[r2SCAN+D3(BJ)] HfSnTe4 (Cmc2_1), Bi(Te) center (site 4 of 4), 1 in every 24 substituted: lattice constant a = 4.031 Å, lattice constant b = 16.45 Å, lattice constant c = 11.44 Å, mean distance from the doped site to its 3 nearest neighbours = 3.018 Å, change in volume per atom = -0.536 %
[PBEsol] Ag3SF2 (C2/m), P(S) center, 1 in every 5 substituted: lattice constant a = 5.926 Å, lattice constant b = 11.69 Å, lattice constant c = 3.436 Å, mean distance from the doped site to its 6 nearest neighbours = 2.432 Å, change in volume per atom = 0.972 %
[r²SCAN] bcc gold: lattice constant a = 3.279 Å, density = 18.55 g/cm³, mean distance to the nearest neighbour = 2.840 Å, shortest distance between two atoms = 2.840 Å [observed: Au (Fm-3m): density = 19.3 g/cm³ (pure)]
[r²SCAN] NiAs-type aluminum arsenide, Cl(As) center, 1 in every 18 substituted: lattice constant a = 3.745 Å, lattice constant c = 6.019 Å, mean distance from the doped site to its 6 nearest neighbours = 2.858 Å, change in volume per atom = 1.071 %
[r²SCAN] Nb2S (C2/m): lattice constant a = 13.76 Å, lattice constant b = 3.369 Å, lattice constant c = 9.156 Å, density = 6.828 g/cm³, mean distance to the nearest neighbour = 2.545 Å, β of the conventional cell = 93.10 °
[r²SCAN] Ba4Ag3Cu (Pmm2): lattice constant a = 4.692 Å, lattice constant b = 4.832 Å, lattice constant c = 12.53 Å
[r²SCAN] A15 Nb3Si, Au(Si) center, 1 in every 8 substituted: lattice constant a = 5.117 Å, mean distance from the doped site to its 12 nearest neighbours = 2.927 Å, change in volume per atom = 1.060 %
[r²SCAN] Sc6Al2N (Fm-3m), Ga(Al) center, 1 in every 8 substituted: lattice constant a = 8.855 Å, mean distance from the doped site to its 12 nearest neighbours = 3.125 Å, change in volume per atom = -0.366 %
[r²SCAN] Y2MnGa3 (P63/mmc): lattice constant a = 5.595 Å, lattice constant c = 8.587 Å, density = 6.305 g/cm³, mean distance to the nearest neighbour = 2.829 Å, shortest distance between two atoms = 2.697 Å
[r²SCAN] AuNiBi (F-43m): lattice constant a = 6.196 Å
[r²SCAN] Y8Ru (P-62m): lattice constant a = 9.081 Å, lattice constant c = 3.785 Å
[r²SCAN] Sc4P3S (Cmmm): lattice constant a = 7.489 Å, lattice constant b = 10.58 Å, lattice constant c = 3.741 Å, density = 3.416 g/cm³, mean distance to the nearest neighbour = 2.632 Å, mean distance from P to its 6 nearest neighbours = 2.637 Å
[rVV10] InGa3TeSe3 (P1): lattice constant a = 4.013 Å, lattice constant b = 6.923 Å, lattice constant c = 16.78 Å
[r²SCAN] Hf2Pt9Zn (P4/mmm), Sc(Hf) center, 1 in every 8 substituted: lattice constant a = 3.980 Å, lattice constant c = 11.82 Å, mean distance from the doped site to its 12 nearest neighbours = 2.821 Å, change in volume per atom = -0.174 %
[r²SCAN] ScVB4 (P6/mmm): lattice constant a = 3.030 Å, lattice constant c = 6.616 Å, density = 4.392 g/cm³, mean distance to the nearest neighbour = 1.970 Å, shortest distance between two atoms = 1.750 Å
[r²SCAN] Hf4ZrC5 (I4/mmm): lattice constant a = 3.293 Å, lattice constant c = 23.26 Å